Calculated properties

HSE06-D3(BJ)//r2SCAN+rVV10 run on otherwise H-covered Si(110), reaction GeCl4(g) → GeCl3* + Cl* (dissociative adsorption) at two top atoms that surface each other across a trough (bare Si and bare Si), 1.25 nm² cell (remark: r2SCAN+rVV10 missed its lab check on barriers) finished: activation barrier from the adsorbed state = 0.09 eV, transition-state energy relative to the separated reactants = -0.43 eV, reverse barrier = 2.74 eV, overall energy barrier (largest rise from any state to a later one) = 0.09 eV
r2SCAN+rVV10 run on α-cristobalite SiO2(101) with 4.9 single silanols per nm², etch step (*O)SiF3 + HF(g) → *OH + SiF4(g) (HF breaking the last Si-O back bond, with a neighbouring group of the surface as the proton's relay; once the site has reacted with 2 HF), 1.63 nm² cell (remark: this method missed its lab check on barriers) finished: intrinsic activation energy (relative to the adsorbed reactant) = 1.60 eV, transition-state energy relative to the separated reactants = 0.88 eV, reverse activation barrier relative to the adsorbed products = 1.40 eV
HSE06-D3(BJ)//r2SCAN+rVV10 run on clean Si(001)-2×1 with −3.0% in-plane biaxial strain, reaction Ge (adatom) + Si (top layer) → Ge (top layer) + Si (adatom) (an adatom's exchange into the top layer), 2.22 nm² cell (remark: not checked against measurements; a spin crossing wasn't calculated; a structure isn't fully relaxed; its electronic state is in doubt) finished: forward reaction barrier, Ea,fwd = 1.42 eV, reverse barrier = 1.11 eV